Simulation summary

When an O atom (bonded to 1 In, 1 Ga and 2 Zn; 3.86 Å from the defect) at interstitial H (charge -1; as H on metal; nearest metals Zn at 1.7 Å, In at 2.0 Å, Zn at 2.1 Å, Ga at 2.7 Å and Ga at 3.4 Å) in amorphous InGaZnO4 (cooled at 270 K/ps) is calculated with r²SCAN (remark: such values missed their lab check; a learned potential made the glass; usually not the lowest form at this charge), the C_Q (e²qQ/h) of ¹⁷O is -2.21 MHz and the asymmetry parameter η of the electric field gradient tensor is 0.59.

When an O atom (neighbours In at 2.05 Å (which has 5 O), In at 2.10 Å (6 O), In at 2.19 Å (6 O); H at 2.28 Å; 2.28 Å from the defect) at interstitial H (charge -1; as H on metal; nearest metals In at 1.9 Å, In at 2.0 Å, In at 2.2 Å, In at 3.2 Å and Zn at 3.3 Å) in amorphous indium-zinc oxide (5:1 In:Zn) is calculated with r²SCAN (remark: such values missed their lab check; a learned potential made the glass; usually not the lowest form at this charge; the sign means little, as η is near 1), the C_Q (e²qQ/h) of ¹⁷O is 2.55 MHz and the asymmetry parameter η of the electric field gradient tensor is 0.94.

We ran HSE06 on r²SCAN geometries on an O atom (bonded to 3 Ga; 3.22 Å from the defect) at an O vacancy (charge +2; the missing O was bonded to 2 Ga and 1 Zn; nearest metals Zn at 2.6 Å, Ga at 2.9 Å, Ga at 3.0 Å, Ga at 3.1 Å and Ga at 3.2 Å) in amorphous gallium-zinc oxide (2:1 Ga:Zn) (remark: such values missed their lab check; a learned potential made the glass) and found that its C_Q (e²qQ/h) of ¹⁷O is 5.99 MHz.

We ran HSE06 on r²SCAN geometries on an O atom (bonded to 3 In and 1 Zn; 2.86 Å from the defect) at an O vacancy (charge +2; the missing O was bonded to 2 In and 1 Zn; nearest metals In at 2.1 Å, Zn at 2.2 Å, In at 2.3 Å, Zn at 2.9 Å and In at 2.9 Å) in amorphous In-Zn oxide (In:Zn = 1:1) (remark: such values missed their lab check; a learned potential made the glass) and found that its C_Q (e²qQ/h) of ¹⁷O is 2.76 MHz.

We ran r²SCAN on an O atom (bonded to 1 Ga and 3 Zn; 3.84 Å from the defect) at an O vacancy holding one H (charge -1; as H on metal; the missing O was bonded to 1 Ga and 3 Zn; nearest metals Zn at 1.4 Å, Zn at 1.4 Å, Zn at 1.6 Å, Zn at 3.4 Å and Zn at 3.4 Å) in amorphous multicomponent oxide with In, Ga and Zn cations in a mole ratio of 1:3:6 (remark: such values missed their lab check; a learned potential made the glass; metals trap two of the electrons, and in HSE06 such forms are almost never as stable as charge +1) and found that its C_Q (e²qQ/h) of ¹⁷O is -2.95 MHz and its asymmetry parameter η of the electric field gradient tensor is 0.66.

When an O atom (bonded to 1 In, 1 Ga and 1 Zn; 3.95 Å from the defect) at an O vacancy (charge 0; the missing O was bonded to 3 In and 1 Zn; nearest metals Zn at 1.8 Å, In at 2.1 Å, In at 2.6 Å, In at 2.7 Å and Ga at 3.1 Å) in amorphous multicomponent oxide with In, Ga and Zn cations in a mole ratio of 4:2:3 is calculated with LAK on r²SCAN geometries (remark: such values missed their lab check; a learned potential made the glass), the C_Q (e²qQ/h) of ¹⁷O is 4.01 MHz.

We ran LAK on r²SCAN geometries on an O atom (bonded to 1 In and 2 Ga; 3.36 Å from the defect) at interstitial H (charge +1; as a hydroxyl; nearest metals In at 2.6 Å, In at 2.7 Å, Ga at 2.8 Å, In at 2.8 Å and Ga at 2.9 Å) in amorphous indium-gallium oxide (1:1 In:Ga) (remark: such values missed their lab check; a learned potential made the glass) and found that its C_Q (e²qQ/h) of ¹⁷O is 5.51 MHz.

When an O atom (bonded to 2 In and 1 Zn; 2.29 Å from the defect) at an O vacancy (charge +2; the missing O was bonded to 1 In, 1 Ga and 2 Zn; nearest metals Zn at 1.7 Å, Zn at 2.1 Å, Ga at 2.3 Å, In at 2.7 Å and Zn at 3.1 Å) in amorphous multicomponent oxide with In, Ga and Zn cations in a mole ratio of 1:1:4 is calculated with LAK on r²SCAN geometries (remark: such values missed their lab check; a learned potential made the glass), the C_Q (e²qQ/h) of ¹⁷O is 4.23 MHz.